Task: estimate the r2SCAN+SOC result for Cu2ZnI4 (P-42m).
Answer: atomic volume 31.2 Å³/atom